formula & symmetry & case & method & remark & result \\
\hline
TiIrZn2 & F-43m & Ta substituting for Ti, 1 in 8 & PBEsol & - & density of states within about 0.4 eV of the Fermi level 0.628 states/eV per atom \\
Al2 Ga3 P3 Sb2 & Imm2 & - & PBEsol & - & formation energy -0.30 eV/atom \\
Au8AgIn2 & Immm & neutral Au vacancy (12-fold site), 33-atom cell & WC & - & density of states within about 0.4 eV of the Fermi level 0.322 states/eV per atom \\
Bi1 In1 Ti6 & Amm2 & neutral Ti on the In site, supercell of 32 atoms & PBEsol & - & density of states within about 0.4 eV of the Fermi level 1.273 states/eV per atom \\
As2 In1 Sr2(1 0 0) slab & Cmc2$_{1}$ & 4.3 Å thick layer & MVS & - & work function 3.52 eV \\
InN (indium(III) nitride) & F-43m & substitutional Li on the In site, 1/27 substitution & PBEsol & doubtful & net spin moment of the cell 0.158 μB; largest spin moment on one atom 0.020 μB \\
Ag1 Au2 Pd3 Sn6 & C2/m & - & r2SCAN & - & density of states within about 0.4 eV of the Fermi level 0.345 states/eV per atom \\
Al4 Ni1 Y1 & P2$_{1}$/m & - & v2-sregTM & - & density of states within about 0.4 eV of the Fermi level 0.311 states/eV per atom \\
Au1 Y2 Zn1(1 1 0) slab & Fm-3m & 7.5 Å thick layer & r2SCAN & - & density of states within about 0.2 eV of the Fermi level 0.834 states/eV per atom \\
SrCaB4C4 & I422 & - & PBEsol & - & formation energy -0.31 eV/atom \\
Hf1 Ni1 P1(0 1 0) slab & Pnma & 5.5 Å thick layer & r2SCAN & - & mean distance to the nearest neighbour 2.379 Å; distance between the film's outermost nuclei 3.809 Å; shortest distance between two atoms 2.180 Å \\
Sn2 Ta1 Ti3 & P-3m1 & neutral Sn on the Ta site, vs. pure elements, 54 atoms/cell & r2SCAN & - & formation energy 1.28 eV \\
D022 TaAl3 & I4/mmm & Au substituting for Ta, 1 in 9 & LDA & doubtful: it includes the strain energy of another functional's geometry & substitution energy 1.41 eV \\
CsClF6 & R-3 & (11-20) surface, 7.9 Å film & r2SCAN & - & electron affinity 4.58 eV \\
Au1 Cu5 Pt6 & Immm & - & PBEsol & - & formation energy -0.08 eV/atom \\
Cd1 Mg4 S8 Zn3 & P1 & - & r2SCAN & - & mean electron effective mass 0.24 m_e \\